First-principles data

indium(III) fluoride (R-3c, no. 167), geometry optimized with r2SCAN
functional: G0W0 from PBE
theoretical energy gap: 8.02 eV
expt.: band gap = 8.2 eV